Calculated properties

Stillinger-Weber (force field) predicts that trigonal cadmium mercury telluride (Cd4HgTe5) [P3m1, no. 156] has a Voigt–Reuss–Hill shear modulus of 18.72 GPa, an E_Hill of 48.98 GPa, an elastic constant C11 of 68.99 GPa, an elastic constant C12 of 30.98 GPa, an elastic constant C13 of 27.74 GPa and an elastic constant C33 of 72.12 GPa. As measured, ZnSnAs2 (I-42d) has a Young's modulus of 98 GPa. PBE+D3 predicts that chalcopyrite zinc tin arsenide has a Voigt–Reuss–Hill shear modulus of 32.07 GPa, an E_Hill of 81.72 GPa, an elastic constant C11 of 86.36 GPa, an elastic constant C12 of 46.98 GPa, an elastic constant C13 of 46.42 GPa and an elastic constant C33 of 90.81 GPa. PET-OMat-S (machine-learned potential) predicts that trigonal Mg2Zn4S5Se [P3m1, no. 156] has a Voigt–Reuss–Hill shear modulus of 25.62 GPa, an E_Hill of 67.27 GPa, an elastic constant C11 of 94.51 GPa, an elastic constant C12 of 43.89 GPa, an elastic constant C13 of 36.73 GPa and an elastic constant C33 of 116.0 GPa. Stillinger-Weber (force field) gives rhombohedral Hg7S2Se5 [R3m, no. 160] a Voigt–Reuss–Hill shear modulus of 20.16 GPa, an E_Hill of 53.99 GPa, an elastic constant C11 of 85.66 GPa, an elastic constant C12 of 42.96 GPa, an elastic constant C13 of 39.56 GPa and an elastic constant C33 of 88.29 GPa. GFN1-xTB (tight binding) gives 2H-SiGe a Voigt–Reuss–Hill shear modulus of 37.78 GPa, an E_Hill of 97.17 GPa, an energy relative to the P-3m1 phase of 5.68 meV atom⁻¹, an isotropic Poisson ratio (VRH) of 0.286 and a Vickers hardness predicted by an empirical model of 5.705 GPa. MACE-MPA-0 (machine-learned potential) predicts that rhombohedral Pb4S2SeTe [R3m, no. 160] has a Voigt–Reuss–Hill shear modulus of 21.76 GPa, an E_Hill of 56.07 GPa, an elastic constant C11 of 71.50 GPa, an elastic constant C12 of 26.50 GPa, an elastic constant C13 of 34.60 GPa and an elastic constant C33 of 62.46 GPa. MACE-MPA-0 (machine-learned potential) predicts that GeBiSbTe4 [C2/m] has a Voigt–Reuss–Hill shear modulus of 10.34 GPa and an E_Hill of 28.53 GPa. SevenNet-0 (machine-learned potential) predicts that cubic TaNbMn4 intermetallic [F-43m, no. 216] has a Voigt–Reuss–Hill shear modulus of 24.75 GPa, an E_Hill of 71.28 GPa, an elastic constant C11 of 232.9 GPa, an elastic constant C12 of 180.3 GPa, an elastic constant C44 of 23.77 GPa and an isotropic Poisson ratio (VRH) of 0.440. PBE+D3(BJ) predicts that wurtzite copper(I) hydride has a Voigt–Reuss–Hill shear modulus of 35.22 GPa, an E_Hill of 96.71 GPa, an elastic constant C11 of 173.1 GPa, an elastic constant C12 of 105.5 GPa and an elastic constant C13 of 102.8 GPa. GFN1-xTB (tight binding) predicts that InGaAl8P10 [Cm] has a Voigt–Reuss–Hill shear modulus of 34.93 GPa, an E_Hill of 89.74 GPa, an isotropic Poisson ratio (VRH) of 0.285, a Vickers hardness predicted by an empirical model of 5.274 GPa, an isotropic aggregate VP of 6.587 km s⁻¹ and a transverse elastic wave velocity in the polycrystal of 3.614 km s⁻¹. Experiment gives InP (F-43m) a shear modulus of 33 GPa and a Young's modulus of 89 GPa. PBEsol gives wurtzite indium(III) phosphide [P63mc, no. 186] a Voigt–Reuss–Hill shear modulus of 31.95 GPa, an E_Hill of 82.63 GPa, an elastic constant C11 of 112.9 GPa, an elastic constant C12 of 49.00 GPa and an elastic constant C13 of 36.45 GPa. PET-OMat-S (machine-learned potential) predicts that ScInN2 [P4/mmm] has a Voigt–Reuss–Hill shear modulus of 110.9 GPa, an E_Hill of 275.2 GPa, an elastic constant C11 of 356.6 GPa, an elastic constant C12 of 66.96 GPa, an elastic constant C13 of 119.2 GPa and an elastic constant C33 of 270.9 GPa.